Computed values

compound  symmetry  system  functional  remark  result
VSiSb(100)  P4/nmm  thickness t = 8.8 Å  HSE06  -  DOS within ~0.2 eV of E_F 0.218 states/eV per atom; spin polarisation in the vicinity of the Fermi level -81.50 %; maximum site-projected spin moment 1.934 Bohr magnetons
CaLa4Ag5(110)  P4/mmm  thickness t = 5.2 Å  HSE06  doubtful  DOS within ~0.2 eV of E_F 0.962 states/eV per atom
TiCuB  Cmcm  -  MS1  -  DOS within ~0.2 eV of E_F 0.336 states/eV per atom
V7Mo2  C2/m  (100) surface, 4.5 Å film  r2SCAN+D3(BJ)-ATM  -  DOS within ~0.2 eV of E_F 1.023 states/eV per atom
MgZn2(001)  C2/c  thickness t = 4.8 Å  LDA  -  DOS within ~0.2 eV of E_F 0.443 states/eV per atom
MoReS3Se  Cm  free-standing 2D crystal, number of layers: 1  optB88-vdW  -  DOS within ~0.2 eV of E_F 0.564 states/eV per atom
ZrSnS2Se2  C2/m  -  rVV10  -  DOS within ~0.2 eV of E_F 0.245 states/eV per atom; shear modulus (VRH average) 17.10 GPa; VRH-averaged elastic modulus E 44.10 GPa; Voigt-Reuss-Hill Poisson ratio ν_VRH 0.289
BaSr2Pd(001)  Cmcm  thickness t = 20.7 Å  HSE06  -  DOS within ~0.2 eV of E_F 0.589 states/eV per atom